Computed values

DFT (LDA) predicts that Cd5Hg2S7 (R3m) has a volume per atom of 24.5 Å3/atom.